Q: What does r²SCAN+rVV10 give for Sr2CuAl [R3m]?
A: The total magnetic moment per atom is 0.1 Bohr magnetons per atom.